{"formula": "Mg3Hf3Zr (0001) surface", "sg": "P6_3/m", "case": "12.3 Å thick layer", "xc": "N12", "work function [eV]": 3.8}
{"formula": "ZrMo2VS8", "sg": "Pmm2", "case": "Cl substituting for S (next to 2 Mo and 1 V), 1 in 16", "xc": "MS-B86bl", "density of states within about 0.4 eV of the Fermi level [states/eV per atom]": 0.408}